Crystal, Symmetry, Case, Theory, E_f [eV]
TiPt₃Si₄, "Pm, no. 6", "neutral platinum vacancy (VPt) (site 1 of 3), 32 atoms per supercell, pure elements as reference", GGA-PBEsol, 2.08